Computed values

With r²SCAN+rVV10, we obtain for a loss peak (mostly the bend of OH bonded to Hf and Si) in the infrared difference spectrum (after less before, reacting groups only, field normal to the surface, 20 cm-1 line width) of the step O-HfCl3* + iPrOH → O-HfCl2(OiPr)* + HCl (earlier: HfCl4 binds at O-H and loses Cl as HCl) on α-cristobalite SiO2(101) surface with 4.9 single silanol groups per nm² (in-plane cell area of 1.6 nm²) (remark: such values missed their lab check in r2SCAN+rVV10; the product may have lower forms) a harmonic wavenumber of 1131 cm-1.